First-principles data

AgCuIn2Te2Se2(110) surface (space group #5), Te termination above In, from the bulk band edges by HSE06 hybrid DFT → CBM depth below vacuum 4.64 eV
TiSn2O4 (space group #135), Ti-on-Sn antisite by r2SCAN with HSE06 band edges (remark: further charges may be stable) → unpaired-electron count n_unp at a net charge of +2 0.00, unpaired-electron count n_unp at a net charge of +1 1
SnP2S6(0001) surface (space group #146), 3 S termination above P, from the bulk band edges by HSE06 hybrid DFT → CBM depth below vacuum 4.74 eV
BaNb4O6(101) surface (space group #123), half a layer of BaNb termination above NbO2 by r2SCAN meta-GGA → surface energy 1.69 J m-2
BaAs2(011) surface (space group #7), As termination above Ba, from the bulk band edges by r2SCAN+rVV10 → CBM depth below vacuum 3.27 eV
InBr3 (space group #148), Se incorporated on the Br sublattice by r2SCAN+rVV10 with HSE06 band edges → zero-phonon line (ZPL) for hole capture at q = -1 2.06 eV, reorganization energy for hole capture by the q = -1 defect 0.52 eV, average phonon energy for hole capture in charge state -1 23 meV, lower limit of the Huang-Rhys parameter for hole capture at q = -1 22.9, classical hole capture barrier from the configuration coordinate diagram (initial charge -1) 1.14 eV, Eem (radiative h⁺ capture, initial charge -1) 1.54 eV
CuBeGaSe3 (space group Cm), Al on Be's site by r2SCAN with HSE06 band edges (remark: further charges may be stable) → unpaired-electron count n_unp at a net charge of +1 0.00, unpaired-electron count n_unp at a net charge of 0 1
(YxGd1−x)2O3 (x = 0.875) (space group #206), configurationally random alloy by r2SCAN meta-GGA → ΔEf -3.85 eV per atom
Al0.75Sc0.25F3 (space group R-3c), random alloy by HSE06 hybrid DFT → calculated band gap including spin-orbit coupling 9.11 eV
Sr(ClO4)2·4H2O (space group P-1) by r2SCAN+rVV10 → E_hull 33 meV atom⁻¹, cohesive energy 3.44 eV per atom, theoretical density 2.48 g/cm³
Na4HgP2 (space group #166), Li incorporated on the Hg sublattice, at the allowed chemical potentials that minimize its formation energy by r2SCAN+rVV10 with HSE06 band edges (remark: further charges may be stable) → defect formation energy with EF halfway between the VBM and CBM 0.90 eV
Mg2GeSiN4 (space group #31), Mn incorporated on the Mg sublattice by r2SCAN with HSE06 band edges → unpaired-electron count n_unp at a net charge of +2 3, unpaired-electron count n_unp at a net charge of +1 4, unpaired-electron count n_unp at a net charge of 0 5
Ca3MgO4 (space group #65), Al incorporated on the Mg sublattice by HSE06 hybrid DFT (remark: further charges may be stable) → ε(+1/−1) − Ev 5.23 eV, Ec − ε(+1/−1) 0.38 eV
wurtzite CdSe, Ag incorporated on the Cd sublattice by r2SCAN+rVV10 with HSE06 band edges (remark: further charges may be stable) → unpaired-electron count n_unp at a net charge of 0 1, unpaired-electron count n_unp at a net charge of -1 0.00
monoclinic ZrO2, Ru incorporated on the Zr sublattice by r2SCAN with HSE06 band edges (remark: further charges may be stable) → unpaired-electron count n_unp at a net charge of -4 0.00
SrZn2(AsO4)2 (space group #14), vacancy on the Zn sublattice, 4e site at (0.43, 0.07, 0.72), most favorable growth conditions for the defect by r2SCAN with HSE06 band edges (remark: further charges may be stable) → energy of formation for net charge +2 with the electron chemical potential at the VBM 1.95 eV, energy of formation for net charge +1 with the electron chemical potential at the VBM 3.33 eV, energy of formation for net charge 0 with the electron chemical potential at the VBM 4.30 eV, energy of formation for net charge -1 with the electron chemical potential at the VBM 5.61 eV, energy of formation for net charge -2 with the electron chemical potential at the VBM 8.28 eV
Cs2CrCl4 (space group I4/mmm), (101) surface, ending in half a plane of Cl over Cs by r2SCAN+rVV10 → work function φ 3.06 eV
ZnInAlO4 (space group #63), vacancy on the Zn sublattice by r2SCAN with HSE06 band edges → ZPL of the conduction-band-to-defect transition (initial charge state -1) 1.40 eV, Franck–Condon shift for electron capture at charge -1 1.09 eV, average phonon energy for electron capture in charge state -1 61 meV, HR factor S, lower limit (e⁻ capture, charge state -1) 17.8, classical energy barrier to non-radiative electron capture by the defect in charge state -1 0.02 eV
SrGd1.75Y0.25O4 (space group Pnma), random alloy by r2SCAN meta-GGA → V/N 15.1 Å³/atom
B1 NaH(110) surface, NaH termination above NaH by r2SCAN meta-GGA → surface energy 0.53 J m-2
InAs2Se6(11-1) surface (space group #15), Se termination above Se and AsSe2 by r2SCAN+rVV10 → average surface stress (fxx + fyy)/2 (positive in tension) 0.1 N/m
CuCrSe2(10-11) surface (space group #160), Se termination above Cu, from the bulk band edges by r2SCAN meta-GGA → VBM depth below vacuum 5.26 eV
PrNi5(10-10) surface (space group #191), Ni termination above 2 Ni and, on the other side, PrNi termination above Ni by r2SCAN meta-GGA → average surface energy 1.90 J m-2, mean tensile surface stress τ (in-plane average) 1.8 N/m
maslovite (BiPtTe), (110) face, half a layer of Te termination above BiPt2Te by r2SCAN+rVV10 → work function φ 4.83 eV
Ni2RhS4(101) surface (space group #74), Ni termination above Ni and 3 S by r2SCAN meta-GGA → work function φ 4.42 eV
Ru5Si3 (space group #55), neutral vacancy on the Si sublattice, Si-rich environment, lattice site 4h, frac. coords 0.13 0.86 0.5 by r2SCAN meta-GGA (remark: ends as Ru on Si's site beside a vacancy of Ru) → formation energy before relaxation 4.18 eV, total magnetic moment change ΔM 0.0 μB
CdZnS2 (space group Pna21), interstitial Cd by r2SCAN with HSE06 band edges → unpaired-electron count n_unp at a net charge of +2 0.00, unpaired-electron count n_unp at a net charge of +1 1, unpaired-electron count n_unp at a net charge of 0 0.00
Sb2O3 (space group Pccn), (100) surface, ending in Sb over O, from the bulk band edges by r2SCAN meta-GGA → VBM depth below vacuum 5.27 eV
CsNaTe (space group #129), I incorporated on the Te sublattice, at the allowed chemical potentials that minimize its formation energy by r2SCAN+rVV10 with HSE06 band edges → defect formation energy with EF halfway between the VBM and CBM -0.31 eV
K2Na3SiP3(100) surface (space group #62), K termination above Na by r2SCAN+rVV10 → change in distance of the outermost K atoms from the slab midplane on relaxation -0.37 Å
SbTeSe4 (space group #10) by r2SCAN+rVV10 → DOS at the Fermi level (SOC included) 0.39 per eV per atom
Sr(OH)Cl·4H2O (space group #2) by r2SCAN+rVV10 → exfoliation energy 34.8 meV/Å², per-atom exfoliation energy 47 meV atom⁻¹, interlayer binding energy without relaxation of the isolated layer 72.5 meV/Å², single-layer ionization energy (IE) 7.54 eV